Simulation summary

Q: What does r²SCAN + T-matrix and Boltzmann transport give for O-site Se in corundum (alumina) (defect charge +4, off-center Se resembling an interstitial next to a vacancy, scattering by free carriers excluded, 1e20 defects per cm³) (remark: this method missed its lab check on dopants that give free carriers)?
A: The mean phonon-defect scattering rate at 2 THz (mass perturbation only) is 0.45 ns⁻¹, the mean phonon-defect scattering rate at 3 THz (mass perturbation only) is 3.2 ns⁻¹, the mean phonon-defect scattering rate at 4 THz (mass perturbation only) is 18 ns⁻¹, the mean phonon-defect scattering rate at 6 THz (mass perturbation only) is 140 ns⁻¹, the mean phonon-defect scattering rate at 8 THz (mass perturbation only) is 71 ns⁻¹ and the mean phonon-defect scattering rate at 12 THz (mass perturbation only) is 30 ns⁻¹.